| Formula | Symmetry | Method | Magnetization [T] | Electron spin polarisation at εF [%] |
|---|---|---|---|---|
| ZnCoFeTi | P-4m2, no. 115 | r2SCAN | 0.050 | 10 |